Calculated properties

At the r2SCAN level, a (001) slab of Cu8Cr (I4/mmm) (5.4 Å thick film) shows a net moment of 0.49 μB per atom.
At the LDA level, the (100) surface of SnGe3 (C2) (10.4 Å film, hydrogen-capped) shows an ionization potential of 4.40 eV.
According to r²SCAN+D3(BJ)-ATM+SOC, a (110) slab of Ru5TaSi4 (P4/mmm) (4.1 Å thick film) has a work function of 4.74 eV.
According to r2SCAN, Ni substituting for Zn in chalcopyrite ZnGeP2 (I-42d) (1 in 8) (remark: doubtful: the moment doesn't fit the electron count, so bands are partly filled on this k-mesh) has a net spin moment of the cell of 1.333 μB and a largest spin moment on one atom of 0.697 μB.
According to PBEsol, a (110) slab of CuPt4 (I4/m) (4.3 Å thick film) has a surface energy of 2.53 J/m².
According to AM05, SnPd7P2 (Fmmm) has a density of states within about 0.2 eV of the Fermi level of 0.466 states/eV per atom.
At the r2SCAN level, neutral V_{W} (site 5 of 5) in CrW5N6 (P3m1) (48-atom simulation cell, with respect to the elemental phases) shows a defect formation energy of 1.66 eV.
According to HSE06, a neutral Sb vacancy (site 1 of 2) in GaAlSb2 (C222) (24-atom cell, from the pure elements) (remark: doubtful: it includes the strain energy of another functional's geometry) has a defect formation energy of 3.63 eV.
At the r2SCAN level, a neutral Ga vacancy in a sheet of GaBNP (32-atom cell, from the pure elements) (remark: doubtful: it includes the strain energy of another functional's geometry) shows a defect formation energy of 5.55 eV.
As measured, Al2SiO5 (Pnnm) has a band gap of 9.2 eV (andalusite, 300 K, normal-incidence specular reflectance). At the TPSSh level, Al2SiO5 (Pnnm) shows a calculated widest gap near the Fermi level of 6.314 eV and a calculated gap between filled and empty levels of 6.314 eV.
According to r²SCAN+rVV10, a (100) slab of Mn2CrSrF8 (Cmmm) (3.5 Å thick film) (remark: not the ground state) has a largest spin moment on one atom of 4.322 μB.
According to MACE-MPA-0 (machine-learned potential), Mn_{Co} in GaCo2Sc3 (P4/mmm) (1 out of 8) has a substitution energy of 0.90 eV.